First-principles data

| compound | symmetry | case | functional | remark | result |
|---|---|---|---|---|---|
| YGaCl$_{6}$ | R$\bar{3}$, no. 148 | on the lattice of BiGaCl6 | LMBJ | - | computed direct band gap 4.356 eV |
| Al$_{2}$W$_{5}$ | R$\bar{3}$m, no. 166 | - | PET-MAD-S 1.6 (machine-learned potential) | - | incompressibility 201 GPa |
| ZnBi$_{2}$S$_{4}$ | P$\bar{3}$m1, no. 164 | - | HSE06+D3 | - | effective mass of electrons 0.81 m0 |
| TiS$_{2}$O$_{6}$ | P$\bar{3}$m1, no. 164 | - | r²SCAN+D3(BJ) | - | onset of the high-absorption region (α ≥ 10/μm) 3.119 eV; reflectivity at 589 nm 16.02 %; 589 nm refractive index 2.335; 589 nm extinction coefficient 0.000; 193 nm refractive index 1.076; 193 nm extinction coefficient 0.305 |
| NbFeAs | P$\bar{6}$2m, no. 189 | - | DFT (PBEsol) | not the ground state | net magnetization 0.2 μB per atom |
| Mg$_{2}$HfAl | P4/mmm, no. 123 | on the lattice of Mg2HfIn | DFT (LDA) | - | computed bandgap 0.0 eV |
| C$_{7}$H$_{6}$FN$_{3}$O$_{4}$S$_{2}$ | P1, no. 1 | - | PET-OMAD-S+D3(BJ) (machine-learned potential) | - | volume per atom 11 Å^3/atom |
| Ba2SBr2 | R-3m | - | r²SCAN+rVV10 | - | crystal density 4.127 g cm⁻³; average nearest-neighbor distance ⟨d$_{NN}$⟩ 3.194 Å; cell length a 4.699 Å; unit-cell edge length c 29.45 Å; average distance from the Ba site to its 6 nearest neighbors 3.214 Å |